First-principles data

A surface Al atom (bonded to 6 Ni and 4 Al, and to C of the adsorbate; level with the adsorbate-free surface's top heavy atom) beside reacted CF (split into C (on Al and Ni) and F (on Al)) on clean (110) surface of NiAl (coverage 1.08 per nm²) was studied in r2SCAN+rVV10 (remark: other products may be lower), where its length of the shortest aluminum–nickel bond equals 2.44 Å, its largest bonded Al–Ni distance equals 2.68 Å, its shortest Al-Al bond distance equals 2.87 Å, its largest bond length d(Al–Al) equals 2.96 Å and its surface–adsorbate Al–C bond length equals 2.02 Å.